First-principles data

| Formula | Symmetry | Case | Method | Remark | Isotropic ⁶⁹Ga hyperfine coupling a [MHz] | Axial ⁶⁹Ga hyperfine coupling b (A∥ = a + 2b) [MHz] |
|---|---|---|---|---|---|---|
| wurtzite GaN | - | Fe_Ga, charge -1, spin 2, about Cs symmetry, nucleus: Ga with 4 N at 1.90 to 1.96 Å, 3.19 Å from the atom with the most spin, mean of 2 alike | HSE | the isotropic part lacks core polarization | 3.10 | 0.49 |
| β-Ga2O3 | C2/m | Fe on Ga's site, charge 0, spin 5/2, on the Ga site with 6 O at a mean 2.00 Å, about Cs symmetry, nucleus: Ga with 4 O at 1.83 to 1.86 Å, 3.3 Å from the atom with the most spin, mean of 2 alike | r2SCAN on HSE06 geometries | the isotropic part lacks core polarization; in a test radical the isotropic part was over 25% off the all-electron value | 6.45 | 0.78 |
| GaInO4Zn | P2/m, No. 10 | N_i, Ga and Zn ordered in rows, charge +2, spin 1/2, about Cs symmetry, nucleus: Ga with 5 O at 1.83 to 2.09 Å, 2.47 Å from the atom with the most spin | r2SCAN on HSE06 geometries | the isotropic part lacks core polarization; in a test radical the isotropic part was over 25% off the all-electron value | -24.3 | -0.62 |
| Si-I | - | (Va_Si + Ga_Si) complex, charge -1, spin 1, about C3v symmetry, nucleus: Ga with 3 Si at 2.39 Å, part of the defect, 3.73 Å from the atom with the most spin | HSE | the isotropic part lacks core polarization | -13.7 | -3.39 |
| zinc-blende AsGa | - | (Va_Ga + Va_As) complex, charge +1, spin 1/2, about Cs symmetry, nucleus: Ga with 4 As at 2.45 to 2.47 Å, 2.45 Å from the atom with the most spin | DD-PBE0 on HSE06 geometries | sensitive to the k-mesh; the isotropic part lacks core polarization | -36.6 | 2.69 |
| zinc-blende GaP | F-43m, No. 216 | (Va_P + Va_Ga) complex, charge -3, spin 1/2, about Cs symmetry, nucleus: Ga with 3 P at 2.39 to 2.41 Å, with the most spin | r2SCAN on HSE06 geometries | the isotropic part lacks core polarization; in a test radical the isotropic part was over 25% off the all-electron value | 2275 | 73.7 |